r2SCAN+rVV10 predicts that AgGa4P3Se2 [R-3m] has a ΔHf of -0.2 eV atom⁻¹. DFT (r2SCAN) predicts that Ti4Mn2C5As [P63/mmc] has a ΔHf of -0.7 eV atom⁻¹. r2SCAN+U gives CoRh3O6 [R-3m] a ΔHf of -0.9 eV atom⁻¹. DFT (r2SCAN) gives La2Rh3C2 [Cm] a ΔHf of -0.4 eV atom⁻¹. DFT (r2SCAN) gives In2AlO4 [P-1] a ΔHf of -2.2 eV atom⁻¹. DFT (r2SCAN) gives Ca2RuO5 [C2/c] a ΔHf of -2.1 eV atom⁻¹. r2SCAN+rVV10 gives RuSiO5 [P4/nmm] a ΔHf of -1.6 eV atom⁻¹. r2SCAN+U gives TiGeO2 [Pmma] a ΔHf of -2.3 eV atom⁻¹. DFT (r2SCAN) gives K12Ga5Ge7H41 [Pm] a ΔHf of -0.2 eV atom⁻¹. r2SCAN+rVV10 gives V3NiSb5 [P-1] a ΔHf of -0.2 eV atom⁻¹. DFT (r2SCAN) gives CuPtSc2O6 [C2/m] a ΔHf of -2.3 eV atom⁻¹. r2SCAN+rVV10 predicts that TaNb2Se5 [R3m] has a ΔHf of -1.0 eV atom⁻¹.